Calculated properties

HSE06 ΔSCF on r2SCAN geometries gives Si on N's site next to Ti on Si's site in beta-Si3N4 (P63/m) (charge +1, on the N site with 3 Si at 1.73 Å, atom: N with 2 Si at 1.71 Å and 1 Ti at 1.86 Å, 1.9 Å from the defect) (remark: such values missed their lab check) a nitrogen 1s core-electron binding energy minus its value at the same site in the defect-free lattice of -0.11 eV and a N 1s core-level binding energy shift relative to the average over N sites in the perfect crystal of -0.01 eV.

G₀W₀@r2SCAN + r2SCAN relaxation energies predicts that Ru incorporated on the In sublattice (RuIn) in ordered In₀.₂₅Al₀.₇₅As (P-43m) (ordered alloy) (remark: less sure for a partly filled d or f shell; not converged with the cell's size; not checked against measurements) has a (+/0) CTL above the VBM of 1.03 eV.

optB88-vdW//rev-vdW-DF2 predicts that the dissociation of adsorbed NO into adsorbed N and O on Pt(111) (remark: the same calculation in rev-vdW-DF2 missed its lab check) has an E_TS − E_IS, with the adsorbed reactant as initial state of 2.08 eV.

RPBE on rescaled PBEsol geometries gives the crystal surface cut parallel to the (11 9 -1) plane of Rh (rhodium metal) (Fm-3m) (stepped surface with (110) terraces, unreconstructed) (remark: not checked against measurements) a γ_surf of 2.2 J m⁻².

PBEsol ΔSCF on r2SCAN+rVV10 geometries predicts that a C atom (in C4H10GaO3; bonded to 2 H, C and Ga; C-C 1.51 Å, C-Ga 1.98 Å) of the adsorbed product of the step O-GaEt2* + O3 → O-GaEt(CH2CH2-OOOH)* (earlier: GaEt3 binds at O-H and loses Et as C2H6) on hydroxyl-covered β-Ga₂O₃(010) slab with 5.8 terminal and 5.8 bridging OH per nm² of surface (at a coverage of 0.73/nm²) (remark: its lab check passed, but had no case like this; the product may have lower forms) has a BE(C 1s) relative to E_vac of the surface prior to adsorption (single-line experimental calibration) of 289.17 eV.

DD-r2SCAN predicts that Zn on Al's site next to interstitial H in wurtzite AlN (P63mc) (net spin 1 μB at charge +1 and 0 μB at charge 0) has a (+/0) CTL above the VBM of 0.53 eV and a (+/0) CTL below the CBM of 6.12 eV.

RPBE//r2SCAN+rVV10 gives the ligand transfer Cl* + Sn(acac)2 → acac* + SnCl(acac), which hands acac to a top Cu atom (originally bonded to 3 Cl) on (110)-oriented CuCl surface (surface area of 1.60 nm² per cell) (remark: r2SCAN+rVV10 missed its lab check on barriers; a higher saddle may lie on the way; a lower path may exist; the saddle may be that of another motion; the whole slab distorted, so it may not be the real surface) an E_a from the adsorbed state of 1.35 eV, a TS energy relative to separated reactants of 1.58 eV and a barrier for the reverse step, starting from the adsorbed products of 0.32 eV.

rev-vdW-DF2 predicts that the reaction N2O* → NO* + N* on Ir(111) precovered with 3.1 acac per nm² (1.61 nm² cell, acac: acetylacetonate) (remark: this method missed its lab check on clean surfaces' barriers; the layer rearranges into a lower form than its reference; the layer has a lower arrangement that the search missed; the barrier may be far too high, as the path may not begin at the reactant's lowest pose; the search may have missed a lower arrangement of the layer) has a reverse activation barrier from the separately adsorbed products of 1.64 eV.

r2SCAN+rVV10 on rescaled PBEsol geometries gives atomic sulfur adsorbed on the (0001) surface of Ru (ruthenium metal) (P6₃/mmc) (A-type step (close-packed, square microfacet) on the unreconstructed stepped (01-19) surface, terraces averaging 10.5 Å in width between alternating A- and B-type steps, S adsorbed in an fcc hollow at the terrace center, coordinated to 3 terrace Ru, 1 S per 8.1 Å of step length) (remark: not checked against measurements) a relative energy ΔE with respect to the most favorable terrace site of 0.15 eV.

r2SCAN+rVV10 predicts that the reaction Cd* + F* + HBr(g) → CdBr* + HF(g) at a top Cd atom (originally bonded to 7 F) on (111)-oriented CdF₂ surface (surface area of 1.50 nm² per cell) (remark: not checked against measurements) has a reaction energy for uptake of the ligand of -1.03 eV.

r2SCAN-D4//ωB97X-D3(BJ) predicts that the gas-phase dissociative electron attachment e⁻ + PH(NEtMe)2 → PH(NEtMe)⁻ + NEtMe (remark: not checked against measurements) has a thermochemical threshold at 0 K of 1.85 eV.

HSE06 on r2SCAN+rVV10 geometries predicts that Ce-doped polar orthorhombic HfO₂ (Pca2₁) with Ce on 6.25% of cation sites ((001) epitaxial film, +1% biaxial strain, alloy modeled by one Hf₃₀Ce₂O₆₄ SQS, polarization reversal of 32 formula units along the lowest path found without constraints) has a calculated band gap (at the transition state) of 4.0 eV.

HSE06 on r2SCAN geometries gives an O atom (bonded to 3 Ga; 3.69 Å from the defect) at interstitial H (charge -1; as H on metal; nearest metals Ga at 1.7 Å, Ga at 2.0 Å, In at 3.1 Å, In at 3.1 Å and In at 3.3 Å) in amorphous In-Ga-O with In:Ga = 1:1 (remark: such values missed their lab check; a learned potential made the glass; usually not the lowest form at this charge) a C_Q(¹⁷O) of 5.21 MHz.

DD-r2SCAN + one-dimensional multiphonon theory with HSE06 coupling gives Ga incorporated on the Zr sublattice (GaZr) in monoclinic zirconium dioxide (P2₁/c) (spin state with total moment 2 μB for defect charge +1 and 1 μB for defect charge 0, metastable form of the defect at charge 0) (remark: the same atoms are lower as another defect; the host also self-traps holes; from an extrapolated curve; near or past the s-wave limit, so it only shows fast capture; such values missed their lab check badly, and real capture can be far faster) a σ_p(T = 300 K) for direct multiphonon capture of a hole at a defect of charge 0 of 3.8e-14 cm².

B2GP-PLYP-D3(BJ)//ωB97X-D3(BJ) gives the gas-phase ion-pair formation e⁻ + SnCl2(NMe2)2 → SnCl2(NMe2)⁻ + NMe2⁺ (rearranged) + e⁻ (remark: not checked against measurements) a thermochemical threshold at 0 K of 4.78 eV.

r2SCAN meta-GGA gives an In atom (bonded to 6 O; 3.39 Å from the defect) at an O vacancy (charge +2; the missing O was bonded to 2 In and 2 Zn; nearest metals In at 2.1 Å, Zn at 2.2 Å, In at 2.6 Å, Zn at 2.8 Å and In at 3.4 Å) in amorphous In-Ga-Zn oxide (In:Ga:Zn = 5:1:3) (remark: such values missed their lab check, which had only other elements; a learned potential made the glass) a C_Q (e²qQ/h) of ¹¹⁵In of -184 MHz and an asymmetry η_Q of the quadrupole coupling tensor of 0.72.

RPBE predicts that Au at the Σ5 (001) twist GB in fcc Cu (Γ = 1/0.64 atoms/nm²) (remark: the same calculation in r2SCAN missed its lab check) has an E_seg,min (from a bulk Cu substitutional site, negative if bound) of -0.42 eV.

r2SCAN on HSE06 geometries gives Cr incorporated on the Ga sublattice (CrGa) in zinc-blende gallium(III) phosphide (charge 0, spin 3/2, about C3v symmetry, nucleus: Cr with 4 P at 2.36 to 2.38 Å, part of the defect and with the most spin) a Voronoi atomic spin population ρ of 3.149 electrons.

r2SCAN meta-GGA predicts that a Ga atom (bonded to 4 O; 3.89 Å from the defect) at an O vacancy (charge 0; the missing O was bonded to 1 Ga and 3 Zn; nearest metals Zn at 1.6 Å, Zn at 1.6 Å, Zn at 1.9 Å, Ga at 2.2 Å and Ga at 3.2 Å) in amorphous Ga-Zn oxide (Ga:Zn = 1:1) (remark: such values missed their lab check; a learned potential made the glass) has a ⁷¹Ga quadrupolar coupling constant C_Q of 19.1 MHz and an asymmetry η_Q of the quadrupole coupling tensor of 0.34.

r2SCAN meta-GGA gives interstitial Ca (Caᵢ) diffusion in alpha-beryllia (path: the lowest for long-range travel within one plane, charge +2) (remark: depends on the cell's size; a rival form or path lies close; not checked against measurements) a migration barrier at a hydrostatic volumetric strain of -1.5% of 1.931 eV, a migration barrier at a hydrostatic volumetric strain of +1.5% of 1.933 eV, an E_m at -2% biaxial (001) in-plane strain of 1.471 eV, an activation energy for migration in the most favorable orientation, uniaxially stressed along [100] to -1% strain of 1.861 eV and an activation energy for migration in the most favorable orientation, uniaxially stressed along [100] to +1% strain of 2.014 eV.

r2SCAN meta-GGA gives zb-AlN:B,Gd with B on 4.17% and Gd on 4.17% of cation sites (0 GPa, Al₄₄B₂Gd₂N₄₈ quasirandom supercell, single configuration) (remark: not checked against measurements) a total energy difference with respect to the wurtzite phase of 54.1 meV per formula unit.

harmonic transition-state theory on r2SCAN+rVV10//rev-vdW-DF2 predicts that the reaction Al(N(CH₃)₂)2* + ZrF₄* → Al(N(CH₃)₂)2F* + ZrF₃* on Al-terminated D023-ZrAl₃(110) (remark: the same calculation in rev-vdW-DF2 missed its lab check on barriers) has a log10 of the forward rate constant in s⁻¹ at 200 °C, per site at unit coverages of 4.2, a log10 of the forward rate constant in s⁻¹ at 300 °C, per site at unit coverages of 5.7, a log10 of the forward rate constant in s⁻¹ at 400 °C, per site at unit coverages of 6.9 and a log10 of the reverse reaction rate per site in s⁻¹ at unit coverages and 300 °C of 9.0.

r2SCAN meta-GGA gives the bound C–vacancy pair, with the vacancy on the Nb site, in NbSi₂ (niobium disilicide) (P6₂22) (C in 4-fold Si coordination) a QTAIM atomic charge q(C) of -2.52 e and a QTAIM atomic basin volume of C of 14.5 Å^3.

binary-encounter-Bethe (BEB) theory on G0W0 levels//ωB97X-D3(BJ) gives gaseous Ni(OMe)2 (name: dimethoxonickel) (remark: not checked against measurements) a total electron ionization (EI) cross-section maximum of 13.3 Å² and an energy of the electron-impact ionisation cross-section maximum of 92 eV.

r2SCAN meta-GGA predicts that Ge migration by the vacancy mechanism in Hf (P63/mmc) (on Hf's site, paired with a vacancy of Hf) (remark: not checked against measurements) has a migration barrier within the (001) plane of 0.86 eV, an upper bound on the 3D migration barrier of 1.07 eV, an energy of the highest solute–vacancy exchange transition state above the lowest-energy solute–vacancy pair of 0.86 eV and a vacancy–solute binding energy, positive for attraction of 0.19 eV.

RPBE gives O diffusion along the coincidence interface of Cu(111) with N-terminated WC-type TaN(0001) (4:3 surface unit cells, twist angle 30°, in-plane strain in TaN of -0.6% and -0.6%) (remark: the same calculation in r2SCAN missed its lab check; an idealized interface) an O_i migration barrier, [-101] direction of 0.50 eV and an O_i migration barrier, [1-21] direction of 0.50 eV.

RPBE predicts that IrO2 (P42/mnm) (rutile-type structure, in shear on (110) along [001], other stresses relaxed) (remark: the same calculation in r2SCAN missed its lab check; in r2SCAN an instability sets in before the peak) has an ideal shear strength (first maximum of the true stress) of 25.8 GPa.

r2SCAN+rVV10 with HSE06 band edges predicts that La incorporated on the Sb sublattice (LaSb) in stibnite antimony sulfide (Wyckoff 4c, CN = 6 (S), d_avg = 2.84 Å, μ_i = μ_i(elemental phase)) (remark: a lower state may be missing; not checked against measurements) has a formation energy for E_F in the middle of the band gap of -5.33 eV and a most stable charge state with the Fermi level at midgap of 0.00 e.

RPBE on rescaled rev-vdW-DF2 geometries gives inward diffusion of F on Ni-terminated δ-Ni₂Si (100) (axes b < a < c, the most weakly bound atom of an adsorbed layer of 5.7 F atoms/nm² (3 per cell), with the others left on the surface, from its most stable site on the surface to that up to 2.15 Å deep) (remark: not checked against measurements; the saddle leads to a state with another adatom moved) an overall classical barrier height (ZPE excluded) of 3.32 eV.

r2SCAN molecular dynamics predicts that the recoil ejection of C from the surface of diamond(111), with one H on each top C atom (C kicked along the outward surface normal with 25.55 eV, bonded by 4 C-C bonds, 1.59 Å beneath the topmost atom, 0.88 nm² supercell, T = 0 K, single trajectory) has a height gained by the carbon atom after 2.73 fs of 0.54 Å, a height gained by the carbon atom after 5.81 fs of 1.07 Å, a height gained by the carbon atom after 8.79 fs of 1.51 Å, a height gained by the carbon atom after 13.24 fs of 2.04 Å, a height gained by the carbon atom after 18.89 fs of 2.54 Å and a height gained by the carbon atom after 27.67 fs of 3.02 Å.

r2SCAN meta-GGA gives an O atom (bonded to 4 In; 2.74 Å from the defect) at interstitial H (charge -1; as H on metal; nearest metals In at 1.9 Å, In at 2.0 Å, Zn at 2.7 Å, In at 2.9 Å and In at 3.5 Å) in amorphous In-Zn-O with In:Zn = 5:1 (remark: not checked against measurements; a learned potential made the glass; usually not the lowest form at this charge; includes a lasting rearrangement of the glass; without the cell's charged background, about 0.2 eV higher per unit of positive charge; with the core hole its sign may differ) an initial-state oxygen 1s core-electron binding energy minus its mean value in the film without defects of 0.48 eV and an O 1s binding energy shift in the initial-state approximation, relative to the same atom without the defect of 0.30 eV.

harmonic transition-state theory on RPBE//rev-vdW-DF2 predicts that the loss of one H atom from adsorbed CH₄ to the Al/Ru-terminated RuAl(110) surface, leaving CH₃* and H* (remark: the reactant is unbound in this method, so this means little) has a log10 of the forward rate constant in s⁻¹ at 200 °C of 4.9, a log10 of the forward rate constant in s⁻¹ at 300 °C of 6.1 and a log10 of the forward rate constant in s⁻¹ at 400 °C of 7.0.